Simulation summary

PBE+D3(BJ) predicts that Sb2Se2Te in R-3m (-1% biaxial strain in the (0001) plane) has a relative change in the (0001) interplanar spacing of 1.079 %.